CsCaP (space group P4/nmm) (-1% (001) biaxial strain) was studied in optB88-vdW, where its strain energy equals 1.014 meV/atom and its ⟨σ∥⟩ (tension positive) equals -0.486 GPa.
Within TASK, ZnTlAlSe3Te (space group P1) (-1.5% biaxial strain parallel to (001), zero out-of-plane strain) is found to have a computed direct gap Eg,dir of 1.251 eV.
Within TPSSh, Ag2HfWO6 (space group R-3) (on the lattice of Na2HfWO6) is found to have a computed direct gap Eg,dir of 2.458 eV.
Within TASK, vanadium ditelluride (space group P-6m2) is found to have a net spin moment of 0.34 μB per atom.
Na2SnZrSeS3 (space group Pm) was studied in rSCAN (remark: doubtful: it includes the strain energy of another functional's geometry), where its formation energy per atom equals -1.33 eV/atom.
TaTiC (space group P31m) was studied in SevenNet-0 (machine-learned potential), where its elastic modulus C44 equals 74.51 GPa, its νH equals 0.360, its longitudinal sound speed in the polycrystalline material equals 5.649 km/s, its speed of sound (shear waves, polycrystal) equals 2.640 km/s and its ΘD (elastic) equals 371.7 K.
Zr5Hg (space group P4/mmm) was studied in MACE-MPA-0 (machine-learned potential), where its elastic modulus C44 equals 48.11 GPa, its νH equals 0.366, its longitudinal sound speed in the polycrystalline material equals 4.017 km/s, its speed of sound (shear waves, polycrystal) equals 1.849 km/s and its ΘD (elastic) equals 218.7 K.
TiTa2Si2 (space group P4/mbm) was studied in r2SCAN meta-GGA, where its near-Fermi-level density of states (DOS, window half-width ≈ 0.2 eV) equals 0.251 states/eV per atom.
Within rSCAN, V3N2 (space group R-3c) is found to have a formation energy per atom of -1.20 eV/atom.
Within DFT (PBEsol), SiGe3N4 (space group Pm) is found to have a mean high-frequency relative permittivity of 6.253 and a directionally averaged long-wavelength refractive index of 2.501.
Within PBEsol+DMFT, MgPtPd2 (space group P4/mmm) is found to have a largest persistent d-electron local moment in the paramagnet of 0.045 μ_B, a max. instantaneous d moment of 0.614 μ_B and a mass enhancement m*/m of 1.036.
Within vdW-DF-cx, Be2SeTe (space group I-42d) is found to have a volume of 19.7 Å³ per atom.